First-principles data

crystal	symmetry	functional	remark	bulk modulus K [GPa]
Ti2CoSi2	P4/mbm	SevenNet-0 (machine-learned potential)	-	163
Co3LuPu4	I4/mcm	r²SCAN	doubtful	63